First-principles data

B3GaN4 (Imm2), at 8 GPa by DFT-LDA (remark: doubtful) => direction-averaged hole mass m_h (harmonic mean) 0.768 m_e